{"compound": "Tl₂RuW₃O₁₂", "space_group": "C2/m, monoclinic", "method": "HSE06", "calculated least direct gap [eV]": 1.62}
{"compound": "RbNaCd₃O₄", "space_group": "Cm, monoclinic", "method": "r2SCAN", "calculated least direct gap [eV]": 0.87}
{"compound": "LaBiCu₂O₂Se₂", "space_group": "P4mm, tetragonal", "method": "HSE06", "calculated least direct gap [eV]": 1.05, "calculated band gap with spin-orbit coupling [eV]": 0.69, "calculated least direct gap with spin-orbit coupling [eV]": 0.74}
{"compound": "RbPbAsCl₆", "space_group": "P312, trigonal", "method": "HSE06", "calculated least direct gap [eV]": 3.95, "calculated band gap with spin-orbit coupling [eV]": 3.73, "calculated least direct gap with spin-orbit coupling [eV]": 3.73}